r2SCAN+rVV10 predicts that Ag(001)/La-terminated La2SiO5(010) (remark: this method failed a lab check: a work of adhesion's change between two substrates) has a work of separation of 0.650 J/m², a work of adhesion (at most twice the metal's surface energy) of 0.651 J/m² and a contact angle of 120 degrees.
r2SCAN+rVV10 gives a Ca(111)/Sb2Te(0001) stack a work of separation of 3.97 J/m², a shortest distance across of 2.96 Å and a contact potential of -1.16 eV.